DFT results

At the r²SCAN+SOC level, V2Zr3C3N2 (space group #139) shows a calculated band gap of 0.00 eV.

At the DFT-LDA level, K4Na2AsBi (space group P-6m2) shows a calculated band gap of 0.00 eV.

At the HSE06 hybrid DFT level, Cu4CoNb (space group #216) (-1.5% biaxial strain in the (001) plane) shows a calculated band gap of 0.00 eV.

At the HSE06 hybrid DFT level, VHf2 (space group #12) shows a calculated band gap of 0.00 eV.